| compound | symmetry | case | method | remark | result | experiment |
|---|---|---|---|---|---|---|
| 1T-titanium(IV) telluride | - | - | LDA | - | N(E) within ~0.2 eV of E<sub>F</sub> 0.492 states/eV per atom; mean magnitude of the group velocity on the Fermi surface 4.470 10⁵ m/s | - |
| CdZn2S2Se | Imm2 | (100) surface, 7.9 Å film | HSE06@PBE | - | calculated smallest direct gap 2.904 eV | - |
| 3R-MoSSe | R3m, No. 160 | 2D slab, thickness 1 layer | PBE+D2 | doubtful | ionisation energy 6.00 eV | - |
| Zn5SeTe4 | R3m | (11-20) surface, 6.4 Å film | PBEsol | - | electron affinity (EA) 3.77 eV | - |
| layered perovskite dipotassium nickel tetrafluoride | - | Mg<sub>Ni</sub>, 1 out of 4 | PBE | - | energy of substitution -5.23 eV | - |
| NbTiO<sub>4</sub> (niobium titanium oxide) | Cmmm, No. 65 | (010) slab, thickness t = 10.2 Å | r2SCAN | - | surface formation energy 0.70 J m-2 | - |
| ordered CdS0.25Se0.25Te0.5 | No. 25 | - | WC | - | conduction-band effective mass 0.05 m₀ | - |
| Hf<sub>2</sub>SnSiO<sub>8</sub> | P-1, No. 2 | - | r2SCAN | doubtful: it includes the strain energy of another functional's geometry | E<sub>form</sub> -2.97 eV per atom | - |
| InGaSSe | - | 2D slab | HSEsol | doubtful | electron affinity (EA) 3.71 eV | - |
| Ga2AlAs3 | P3m1 | (11-20) surface, 4.0 Å film | PBEsol | - | electron affinity (EA) 3.75 eV | - |
| rutile hafnium(IV) oxide | - | - | HSE06@PBE | - | calculated smallest direct gap 5.912 eV | HfO2 (phase not stated): smallest direct gap = 5.9 eV |
| PbSnSSe | R3m, No. 160 | (11-20) slab, thickness t = 6.3 Å | LDA | - | ionisation energy 4.43 eV | - |